First-principles data

crystal & space group & case & functional & remark & IP [eV] \\
\hline
diaspore (HAlO2) & Pnma & (110) surface, 5.5 Å film & PBE & doubtful: the cells may differ in a second way, such as a distortion that only some of them made, so their differences needn't come from the stated change & 6.95 \\